Calculated properties

orthorhombic Ba2SrGe6 (Immm) / DFT (r2SCAN) / formation enthalpy: -0.53 eV/atom
orthorhombic CoPd2(001) slab (Immm), 16.2 Å thick / DFT (r2SCAN) / surface energy σ: 1.72 J m⁻²
rhombohedral Cu3NiTeSe3 (R3m) / DFT (PBEsol) / formation enthalpy: -0.10 eV/atom
tetragonal Na3SbS4 (P-421c), (100) surface, 10.6 Å film / DFT (PBEsol) / calculated direct gap E_g,dir: 2.035 eV
monoclinic SnGe13C2 (Cm), neutral carbon-site vacancy (V_{C}) (site 1 of 2), 48-atom supercell, elemental reference states / hybrid DFT (HSE06) (remark: doubtful: it includes the strain energy of another functional's geometry) / formation energy: -2.04 eV
rhombohedral Sc4Pt2AgZn (R-3m) / DFT (PBEsol) / formation enthalpy: -0.80 eV/atom
ZrTiCuAu3 (Imm2) / PET-OMat-S (machine-learned potential) / formation enthalpy: -0.44 eV/atom
tetragonal ScCoBN (P4/nmm), neutral nitrogen-site vacancy (V_{N}), cell size N_atoms = 32 / hybrid DFT (HSE06) / electronic density of states near the Fermi level (within about 0.4 eV): 0.204 states/eV per atom
triclinic Pd2Si5GeP4 (P1) / DFT (r2SCAN) (remark: doubtful: the gap is so narrow that the bands may be crossed or inverted) / calculated band gap E_g: 0.12 eV
rhombohedral Mg2ZrSnO6 (R3), neutral magnesium-site vacancy (V_{Mg}) (site 2 of 2), cell size N_atoms = 40 / DFT (r2SCAN) / total spin magnetic moment of the cell: 2 μ_B / maximum local spin moment: 0.284 μ_B
Y3MnAl3Si2 (P-62m) / DFT (LDA) (remark: not the ground state; doubtful: it includes the strain energy of another functional's geometry) / formation enthalpy: -0.66 eV/atom
rhombohedral Te4O9 (R-3), germanium replacing tellurium (Ge_{Te}) (6-fold site), sublattice concentration 1/8 / r2SCAN+rVV10 / a: 9.270 Å / unit-cell parameter c: 14.00 Å / doped-site bond distance d_avg, averaged over the 6 nearest neighbours: 1.885 Å / ΔV/V (per-atom volumes): -3.903 %
monoclinic Co4NiCu2 (C2/m) / DFT (r2SCAN) / V/N: 11.0 A^3/atom
Zr2PtPdCu2In2 (P-4m2), neutral In-on-Pd antisite, 32-atom cell, from the pure elements / DFT (r2SCAN) / formation energy: 1.98 eV
monoclinic SrCaSiO4 (calcium strontium orthosilicate) (P2_1/m) / M06-SX / calculated largest gap near E_F: 6.782 eV / calculated ε(lowest unoccupied) − ε(highest occupied): 6.782 eV
Sr3Ag2Ga7 (C2/m) / hybrid DFT (HSE06) / electronic density of states near the Fermi level (within about 0.4 eV): 0.325 states/eV per atom